Simulation summary

Formula	Space group	Case	Method	Remark	Migration barrier [eV]
Mo	Im-3m	jump of one solute Ge atom into a neighboring Mo vacancy, 2.73 Å jump with fractional vector 0.5, 0.5, 0.5	DFT-PBEsol	not checked against measurements	0.30
Ag	Fm-3m	jump of one solute Co atom into a neighboring Ag vacancy, 2.9 Å jump with fractional vector 0, 0.5, 0.5	RPBE	not checked against measurements	0.56
W	Im-3m, no. 229	hop of a single Si impurity into an adjacent W vacancy, d = 2.74 Å, Δ(x, y, z) = (0.5, 0.5, 0.5) in fractional coordinates	DFT-r2SCAN	not checked against measurements	0.36
Re2Al	I4/mmm, no. 139	migration of a lattice Re atom into a neighboring V_Re site, d = 3.24 Å, Δ(x, y, z) = (0, 0, 0.34) in fractional coordinates	RPBE	not checked against measurements	5.85
Rh	Fm-3m, no. 225	hop of a single Mg impurity into an adjacent Rh vacancy, d = 2.69 Å, Δ(x, y, z) = (0, 0.5, 0.5) in fractional coordinates	DFT-r2SCAN	not checked against measurements	0.58
TiSi2	Fddd, no. 70	migration of a lattice Si atom into a neighboring V_Si site, start-to-end distance 2.67 Å, jump vector (0, 0.32, 0) in units of the lattice vectors, with the short axis as a, the intermediate as b and the long axis as c	DFT-PBEsol	not checked against measurements	0.34
Al	Fm-3m, no. 225	hop of a single Ga impurity into an adjacent Al vacancy, d = 2.83 Å, Δ(x, y, z) = (0, 0.5, 0.5) in fractional coordinates	RPBE	not checked against measurements	0.33
Ta2Si	I4/mcm	jump of one host Ta atom into a neighboring Ta vacancy, 3.23 Å jump with fractional vector 0, -0.33, 0.5	DFT-r2SCAN	not checked against measurements	4.70
Ru2Al3	I4/mmm, no. 139	migration of a lattice Al atom into a neighboring V_Al site, Al(4e) → equivalent Al(4e), d = 2.7 Å, jump vector (-0.5, -0.5, -0.11) in units of a, b, c	DFT-PBEsol	not checked against measurements	0.82
Ru	P63/mmc	jump of one solute Ge atom into a neighboring Ru vacancy, 2.7 Å jump with fractional vector 1, 1, 0	DFT-r2SCAN	not checked against measurements	0.54
Al3Sc	Pm-3m, no. 221	migration of a lattice Al atom into a neighboring V_Al site, d = 2.89 Å, Δ(x, y, z) = (0.5, 0.5, 0) in fractional coordinates	DFT-PBEsol	not checked against measurements	0.98
Al3Ta	I4/mmm, no. 139	migration of a lattice Al atom into a neighboring V_Al site, 2.71 Å hop from the Al 4d site to a symmetry-equivalent site, Δr = (-0.5, -0.5, 0) in fractional coordinates, D022 phase	RPBE	not checked against measurements	0.55